Simulation summary

| formula | symmetry | system | theory | remark | top zone-centre optical mode [cm-1] |
|---|---|---|---|---|---|
| ordered CaHf₀.₅Zr₀.₅P₂ | No. 10 | - | PET-OMat-S (machine-learned potential) | without LO-TO splitting | 322 |
| AgAu₄Ba₂Bi₃ | No. 115 | - | rev-vdW-DF2 | without LO-TO splitting | 126 |
| AsCuFSr | No. 129 | strained +1.12% in shear between [100] and [001] | DFT-PBEsol | without LO-TO splitting | 289 |
| GeNbNi | No. 139 | - | MACE-MPA-0 (machine-learned potential) | without LO-TO splitting | 270 |
| CoPtSi₂ | No. 31 | - | SevenNet-l3i5 (machine-learned potential) | without LO-TO splitting | 395 |
| AcRb₂S₄Y | No. 10 | - | DFT-PBEsol | without LO-TO splitting | 261 |
| ordered Hg₀.₈Cd₀.₂Se₀.₈Te₀.₂ | No. 44 | using the Hg₄ZnSe₄Te cell parameters | DFT-r2SCAN | without LO-TO splitting | 186 |
| MgSeO4 | I-4 | - | MACE-MPA-0+D3(BJ) (machine-learned potential) | without LO-TO splitting | 843 |
| CrF₆Ni | No. 148 | using the NiMoF₆ cell parameters | DFT-r2SCAN | without LO-TO splitting | 568 |
| MnAg2AuS4 | I-42m | +0.5% biaxial strain in the (001) plane | DFT-r2SCAN | without LO-TO splitting | 357 |
| SnSi4C3Ge2 | Cm | - | DFT-PBEsol | without LO-TO splitting | 799 |
| BaSeI | Immm | - | DFT-PBEsol | without LO-TO splitting | 280 |